Simulation summary

formula & symmetry & system & method & result & expt. \\
\hline
Ca$_{2}$TaNbO$_{4}$F$_{2}$ & Pbcm & - & r²SCAN & formation energy -3.3 eV per atom & - \\
lead zinc molybdenum oxide Pb$_{2}$ZnMoO$_{6}$ & Imm2 & - & r²SCAN+U & density 7.94 g/cm³ & - \\
mercury bismuth antimonide HgBiSb & C2/m & - & r²SCAN+rVV10 & formation energy 0.1 eV per atom & - \\
zircon LuVO$_{4}$ & - & - & HSE & theoretical band gap 4.6 eV & band gap 3.8 eV (single crystal) \\
rhombohedral KNbO$_{3}$ & R3m & - & r²SCAN & static dielectric constant 34 & KNbO3 (Amm2): static permittivity 700 (293 K, approximate value) \\
indium telluride InTe & R3m & (0001) surface & r²SCAN+rVV10 & surface energy 0.1 J/m² & - \\
delafossite CuFeO2 & R-3m & - & r²SCAN+U+rVV10 & formation energy -1.3 eV per atom & formation enthalpy -127.3 kcal/mol (single crystal, 298 K) \\
B2O3NH3 & P21 & - & HSE06+D3 & theoretical band gap 7.0 eV & - \\